Simulation summary

compound, space group, case, theory, theoretical energy band gap [eV]
MgAl2Te4, I-4, start: r²SCAN, GW (G0W0@r2SCAN), 3.54